- indium(III) phosphide (InP) (F-43m), ordered B-for-In substitution (1 per 8 In sites), neutral In7BP8 supercell, space group F-43m, (111)[11-2] shear, all other stress components relaxed: RPBE (remark: not checked against measurements; earlier instabilities weren't tested) change in the ideal shear strength from the pure host's -12.3 %